Calculated properties

When HfIrSn (P$\bar{6}$2m) (r2SCAN structure) is calculated with LAK + Boltzmann transport with a constant mean free path (remark: not checked against measurements), the transverse ordinary magnetoresistance Δρ/ρ$_0$ (three-axis mean, B × mean free path = 100 T·nm) is 1.0 %, the transverse ordinary magnetoresistance Δρ/ρ$_0$ (three-axis mean, B × mean free path = 1000 T·nm) is 43 %, the three-axis-averaged longitudinal orbital magnetoresistance at Bλ = 100 T·nm is 0.43 % and the three-axis-averaged longitudinal orbital magnetoresistance at Bλ = 1000 T·nm is 10 %.
We ran PBEsol + Boltzmann transport with a constant mean free path on Al$_2$Fe$_3$Si$_4$ (Cmcm) (r2SCAN structure, axes a < c < b) (remark: not checked against measurements) and found that its transverse ordinary magnetoresistance Δρ/ρ$_0$ (three-axis mean, B × mean free path = 100 T·nm) is 0.47 %, its transverse ordinary magnetoresistance Δρ/ρ$_0$ (three-axis mean, B × mean free path = 1000 T·nm) is 31 %, its three-axis-averaged longitudinal orbital magnetoresistance at Bλ = 100 T·nm is 0.14 % and its three-axis-averaged longitudinal orbital magnetoresistance at Bλ = 1000 T·nm is 4.0 %.
We ran HSE06 + Boltzmann transport with a constant mean free path on L11 CuPt (R$\bar{3}$m) (r2SCAN structure) (remark: not checked against measurements) and found that its transverse ordinary magnetoresistance Δρ/ρ$_0$ (three-axis mean, B × mean free path = 100 T·nm) is 0.47 %, its transverse ordinary magnetoresistance Δρ/ρ$_0$ (three-axis mean, B × mean free path = 1000 T·nm) is 18 %, its three-axis-averaged longitudinal orbital magnetoresistance at Bλ = 100 T·nm is 0.055 % and its three-axis-averaged longitudinal orbital magnetoresistance at Bλ = 1000 T·nm is 2.3 %.
When SiTa$_2$ (I4/mcm) (r2SCAN structure) is calculated with HSE06 + Boltzmann transport with a constant mean free path (remark: not checked against measurements), the transverse ordinary magnetoresistance Δρ/ρ$_0$ (three-axis mean, B × mean free path = 100 T·nm) is 2.2 %, the transverse ordinary magnetoresistance Δρ/ρ$_0$ (three-axis mean, B × mean free path = 1000 T·nm) is 58 %, the three-axis-averaged longitudinal orbital magnetoresistance at Bλ = 100 T·nm is 1.2 % and the three-axis-averaged longitudinal orbital magnetoresistance at Bλ = 1000 T·nm is 20 %.